Calculated properties

crystal	symmetry	system	method	remark	result
Y₄AlS₃	Cmmm, orthorhombic	-	MS0	-	density of states within about 0.4 eV of the Fermi level 0.333 states/eV per atom
BaMgO₂	Pnma, orthorhombic	-	MS0	-	calculated smallest direct gap 3.919 eV
LiMnF₄ (1 1 0)	P2₁/c, monoclinic	8.5 Å film	r2SCAN+rVV10	-	magnetic moment 0.67 μB per atom
9R-BaRuO₃	R3̄m, rhombohedral	-	DFT (PBEsol)	-	formation energy -1.95 eV per atom
Zr2N2O	I4/mmm	neutral Zr interstitial, 25-atom cell	r2SCAN meta-GGA	doubtful: the moment doesn't fit the electron count, so bands are partly filled on this k-mesh	net spin moment of the cell 1.778 μB; largest spin moment on one atom 0.526 μB
NbV₂W₃Mo₆	Cmmm, orthorhombic	-	DFT (PBEsol)	without LO-TO splitting	highest zone-center phonon 269 cm⁻¹
InGa5Bi6	C2/m	-	MACE-MPA-0 (machine-learned potential)	doubtful	energy of mixing from InBi and GaBi in the P4/mmm structure 4.676 meV/atom
CdZn₂Se₃	P3m1, trigonal	-	PBE0@PBE	-	calculated smallest direct gap 2.404 eV
NbRh (1 1 0)	Pmma, orthorhombic	5.1 Å film	DFT (PBEsol)	-	surface energy 2.78 J/m²
Ag₄CuAuN₂Te₈	P4̄, tetragonal	-	DFT (PBEsol)	-	volume 25.3 Å³ per atom
MgY₂HfO₆ (0 1 0)	P2₁/c, monoclinic	8.5 Å film	DFT (PBEsol)	-	ionization energy 5.83 eV
ordered YHf₀.₅Zr₀.₅N₂	P2/m, monoclinic	neutral Y vacancy defect (Vac_Y) (site 1 of 2), 64-atom cell, from the pure elements	r2SCAN+SOC	doubtful: it includes the strain energy of another functional's geometry	formation energy 2.71 eV